First-principles data

The neutral oxygen vacancy (site 1 of 2) in LuSi₂NbO₈ in I-4 (60-atom cell, chemical potentials of the pure elements) was studied in PBEsol, where its formation energy equals 5.5 eV.

The neutral platinum vacancy in Ti₃Pt₂PdZnIn₂ in Amm2 (27-atom cell, chemical potentials of the pure elements) was studied in r²SCAN, where its formation energy equals 3.3 eV.